First-principles data

compound  space group  case  functional  V/N [Å³/atom]
Cd4Hg2STe5  P3m1  +2% biaxial strain in the (0001) plane  PBEsol  33